Computed values

crystal	space group	system	functional	remark	result
Si2CGe	P-4m2	Al substituting for Si (next to 4 C), 25% Al	WC	-	N(E) within ~0.4 eV of E$_F$ 0.151 states/eV per atom
CsHg$_2$	No. 227	K replacing Cs, 1 in 8	optB88-vdW	doubtful	N(E) within ~0.4 eV of E$_F$ 0.582 states/eV per atom
Pt$_3$SSe$_5$	No. 156	Sb replacing Se (site 3 of 5), 20% Sb	SCAN	-	N(E) within ~0.4 eV of E$_F$ 0.257 states/eV per atom
C54 TiSi$_2$	-	-	GGA-PBEsol	-	N(E) within ~0.4 eV of E$_F$ 0.353 states/eV per atom
MoVS$_4$	No. 187	Nb replacing vanadium, 1 in 4	PBE+D3(BJ)	-	N(E) within ~0.4 eV of E$_F$ 0.296 states/eV per atom; spin polarisation of the electronic states near the Fermi level -16.42 %; net spin magnetic moment per cell 2.895 Bohr magnetons; maximum spin magnetic moment on a single atom 0.745 Bohr magnetons
Ta$_2$B	No. 140	-	GGA-PBEsol	-	N(E) within ~0.4 eV of E$_F$ 0.450 states/eV per atom
LiIn$_2$	No. 164	-	GGA-PBE	-	N(E) within ~0.4 eV of E$_F$ 0.352 states/eV per atom
Hf$_3$Ge$_2$	No. 127	neutral B interstitial defect, 30-atom cell	rev-vdW-DF2	-	N(E) within ~0.4 eV of E$_F$ 0.559 states/eV per atom
TaNb$_2$CN$_2$	No. 71	-	RPBE	-	N(E) within ~0.4 eV of E$_F$ 0.433 states/eV per atom
WN	No. 186	(10$\bar{1}$0) facet, 7.6 Å film	GGA-PBE	-	N(E) within ~0.4 eV of E$_F$ 0.591 states/eV per atom
Li$_3$InGa	No. 160	-	PW91	-	N(E) within ~0.4 eV of E$_F$ 0.195 states/eV per atom
TiSSe	No. 156	Br replacing Se (site 3 of 3), 1 in 12	PBE+D3(BJ)	-	N(E) within ~0.4 eV of E$_F$ 0.310 states/eV per atom
InBPAs	No. 156	Ge replacing As, 1 in 9	GGA-PBEsol	-	N(E) within ~0.4 eV of E$_F$ 0.108 states/eV per atom
B1 LaTe	-	Hf replacing La, 1 in 16	GGA-PBEsol	-	N(E) within ~0.4 eV of E$_F$ 0.746 states/eV per atom
HfSn3Se8	R-3m	-	GGA-PBEsol	doubtful	N(E) within ~0.4 eV of E$_F$ 0.243 states/eV per atom
HfTi4N5	C2/m	-	r²SCAN	-	N(E) within ~0.4 eV of E$_F$ 0.401 states/eV per atom